With r2SCAN with spin–orbit coupling, we obtain for RuSeTe (Fdd2, no. 43) a magnitude of the valence-band spin splitting of 10 meV, a spin splitting of the conduction band of 8 meV and a linear spin-splitting coefficient of the conduction band of 0.16 eV Å.
With r2SCAN with spin–orbit coupling, we obtain for yttrium platinum fluoride (YPtF$_7$) (P2$_1$/c, no. 14) a magnitude of the valence-band spin splitting of 0.00 meV, a valence-band spin-splitting constant of 0.00 eV Å, a spin splitting of the conduction band of 0.00 meV and a linear spin-splitting coefficient of the conduction band of 0.00 eV Å.
With r2SCAN with spin–orbit coupling, we obtain for C$_5$H$_5$NO$_3$S (P2$_1$/c, no. 14) a magnitude of the valence-band spin splitting of 0.00 meV, a valence-band spin-splitting constant of 0.00 eV Å, a spin splitting of the conduction band of 0.00 meV and a linear spin-splitting coefficient of the conduction band of 0.00 eV Å.
Calculations on F$_6$GeRa (R-3, no. 148) with r2SCAN with spin–orbit coupling yield a magnitude of the valence-band spin splitting of 0.00 meV, a valence-band spin-splitting constant of 0.00 eV Å, a spin splitting of the conduction band of 0.00 meV and a linear spin-splitting coefficient of the conduction band of 0.00 eV Å.
Calculations on BrClN$_2$Sr$_4$ (R-3m, no. 166) with r2SCAN with spin–orbit coupling yield a magnitude of the valence-band spin splitting of 0.00 meV, a valence-band spin-splitting constant of 0.00 eV Å, a spin splitting of the conduction band of 0.00 meV and a linear spin-splitting coefficient of the conduction band of 0.00 eV Å.
Calculations on bismuth dioxide (BiO$_2$) (C2/c, no. 15) with r2SCAN with spin–orbit coupling yield a magnitude of the valence-band spin splitting of 0.00 meV, a valence-band spin-splitting constant of 0.00 eV Å, a spin splitting of the conduction band of 0.00 meV and a linear spin-splitting coefficient of the conduction band of 0.00 eV Å.
With r2SCAN with spin–orbit coupling, we obtain for Al$_2$O$_6$Te (P321, no. 150) a magnitude of the valence-band spin splitting of 0.00 meV and a spin splitting of the conduction band of 0.00 meV.
Calculations on Ti2Pt2AlSb (I-42d) with r2SCAN with spin–orbit coupling yield a magnitude of the valence-band spin splitting of 0.00 meV and a spin splitting of the conduction band of 0.00 meV.
With r2SCAN with spin–orbit coupling, we obtain for rubidium lead arsenide (RbPbAs) (P6$_3$mc, no. 186) a magnitude of the valence-band spin splitting of 140 meV, a spin splitting of the conduction band of 300 meV and a linear spin-splitting coefficient of the conduction band of 2.3 eV Å.
Calculations on In3VO7 (Cmcm) with r2SCAN with spin–orbit coupling yield a magnitude of the valence-band spin splitting of 0.00 meV, a valence-band spin-splitting constant of 0.00 eV Å, a spin splitting of the conduction band of 0.00 meV and a linear spin-splitting coefficient of the conduction band of 0.00 eV Å.
Calculations on CoVO4 (C2/m) with r2SCAN with spin–orbit coupling yield a magnitude of the valence-band spin splitting of 0.00 meV, a valence-band spin-splitting constant of 0.00 eV Å, a spin splitting of the conduction band of 0.00 meV and a linear spin-splitting coefficient of the conduction band of 0.00 eV Å.
With r2SCAN with spin–orbit coupling, we obtain for barium yttrium silver sulfide (BaYAgS$_3$) (Cmcm, no. 63) a magnitude of the valence-band spin splitting of 0.00 meV, a valence-band spin-splitting constant of 0.00 eV Å, a spin splitting of the conduction band of 0.00 meV and a linear spin-splitting coefficient of the conduction band of 0.00 eV Å.
With r2SCAN with spin–orbit coupling, we obtain for bismuth titanate (Bi$_4$Ti$_3$O$_{12}$) (Cc, no. 9) a magnitude of the valence-band spin splitting of 10 meV, a spin splitting of the conduction band of 80 meV and a linear spin-splitting coefficient of the conduction band of 0.74 eV Å.
Calculations on Al$_2$As$_3$K$_3$O$_{12}$ (Pna2$_1$, no. 33) with r2SCAN with spin–orbit coupling yield a magnitude of the valence-band spin splitting of 0.00 meV and a spin splitting of the conduction band of 0.00 meV.
Calculations on C12H16ClN5O2S (P-1) with r2SCAN with spin–orbit coupling yield a magnitude of the valence-band spin splitting of 0.00 meV, a valence-band spin-splitting constant of 0.00 eV Å, a spin splitting of the conduction band of 0.00 meV and a linear spin-splitting coefficient of the conduction band of 0.00 eV Å.
Calculations on HNbSe$_2$ (R3m, no. 160) with r2SCAN with spin–orbit coupling yield a magnitude of the valence-band spin splitting of 2 meV and a spin splitting of the conduction band of 12 meV.